Simulation summary

Crystal & Case & Theory & Remark & Surface stress along the cell's 5.06 Å edge (positive if tensile) [N/m] & Surface stress perpendicular to the cell's 5.06 Å edge (positive if tensile) [N/m] & Magnitude of the shear surface stress along the cell's 5.06 Å edge [N/m] \\
\hline
isolated slab with 3 metal-atom layers built from bulk P42/nmc Hf$_{0.5}$Zr$_{0.5}$O$_{2}$ in the (001) orientation & clean slab, Hf and Zr on alternating planes, indexed to a 3.6 × 3.6 × 5.2 Å bulk cell & r2SCAN+rVV10 & not checked against measurements & 1.89 & 1.94 & 0.02 \\